## HfPtBi in I4mm, neutral Hf-on-Bi antisite, 27-atom cell, from the pure elements
PET-OMat-S (machine-learned potential) results
defect formation energy: -0.65 eV